[DFT-r2SCAN] α-B2O3: density = 2.53 g/cm3, ΔE vs. competing phases = -1885 meV atom⁻¹, E_coh per atom = 6.69 eV atom⁻¹ [experiment: density 2.56 g/cm³ (B2O3-I (hexagonal)), cohesive energy 6.4718 eV per atom (hexagonal, 0 K)]
[DFT-PBEsol] cubic CaAcZn2 in Fm-3m: density = 6.29 g/cm3, ΔE vs. competing phases = -15 meV atom⁻¹, DOS at E_F = 0.63 per eV per atom
[DFT-r2SCAN] cubic La6Ni6P17 in I-43m: density = 5.37 g/cm3, ΔE vs. competing phases = -29 meV atom⁻¹, E_coh per atom = 4.80 eV atom⁻¹, DOS at E_F = 0.21 per eV per atom
[r2SCAN+rVV10] monoclinic MgAs2 in P2_1/c: density = 3.64 g/cm3, ΔE vs. competing phases = 87 meV atom⁻¹, E_coh per atom = 3.02 eV atom⁻¹